- O₂ interstitial in amorphous InGaZnO₄, site next to a void, relaxing at q = 0 to triplet O₂ with no O–metal bonds: hybrid DFT (HSE06) (remark: a learned potential made the glass; not checked against measurements, and a related check on crystals missed; one site in one model) transition level ε(2−/0) measured down from the CBM 0.60 eV, transition level ε(1−/0) measured down from the CBM 1.06 eV, transition level ε(2−/1−) measured down from the CBM 0.14 eV